Simulation summary

- ZrTaSiGe [Pm]: GGA-PBEsol V/N 17 A^3/atom
- ordered Mg0.5Cd0.5Si0.5Ge0.5O3 [R3], +1.5% equibiaxial strain in (0001): GGA-PBE V/N 11 A^3/atom
- Rb4Cd2CS2 [P4/mmm], at 1.5 GPa: GGA-PBEsol V/N 26 A^3/atom
- Ta3V3B8 (tantalum vanadium boride) [Cm], -2.4% equibiaxial strain in (001): MACE-MPA-0 (machine-learned potential) V/N 9 A^3/atom
- Rb2AgSbCl6 [Fm-3m], -1.2% equibiaxial strain in (111): GGA-PBEsol V/N 29 A^3/atom
- TiFe3O6 (titanium iron oxide) [R3], -1% equibiaxial strain in (0001): LDA V/N 9 A^3/atom
- PbZn4S5 [R3m]: GGA-PBEsol V/N 21 A^3/atom
- ordered In0.4Al0.6P0.4As0.6 [R3m]: RPBE V/N 26 A^3/atom
- Rb3LiMnO4 [C2/c]: PBE+U V/N 19 A^3/atom
- ordered Sr0.5Ca0.5ZrO3 [I-42m]: MACE-MPA-0 (machine-learned potential) V/N 14 A^3/atom
- Na2NbBiO6 (sodium niobium bismuth oxide) [R-3]: GGA-PBEsol V/N 12 A^3/atom
- KSrFe4As4 (potassium strontium iron arsenide) [C2/m]: SevenNet-0 (machine-learned potential) V/N 19 A^3/atom